First-principles data

Task: estimate the r²SCAN result for TiCo4Ga (F-43m).
Answer: field gradient Vzz (Ti) 0.00 ×10²¹ V/m², field gradient Vzz (Co) -5.67 ×10²¹ V/m², field gradient's asymmetry (Co) 0.00, quadrupole coupling size (Co) 57.5 MHz, highest NQR line (Co) 12.3 MHz and field gradient Vzz (Ga) 0.00 ×10²¹ V/m²